Computed values

1. Sn3TiCs12Te12(1 -1 0) surface [P1]: r²SCAN surface energy γ 0.19 J m⁻²
2. W3NiB3 [Cmcm], (010) surface, no spin: r²SCAN surface energy γ 3.54 J m⁻²
3. MoLaB4(1 1 0) surface [Cmmm]: r2SCAN+rVV10 surface energy γ 2.31 J m⁻²
4. Hf3Ge(2 1 1) surface [P4_2/n]: r²SCAN surface energy γ 2.06 J m⁻²